DFT results

- Cs₂BaI₄ in No. 12: PET-MAD-S 1.6 (machine-learned potential) bulk modulus K 11 GPa
- Ti₃Fe₅RuSi₃ in No. 44: PET-OMat-S+D3(BJ) (machine-learned potential) bulk modulus K 249 GPa
- TiCoAl in I4mm: DFT (PBEsol) bulk modulus K 155 GPa
- Rh₃NiAl₆ in No. 156: PET-OMat-S (machine-learned potential) bulk modulus K 140 GPa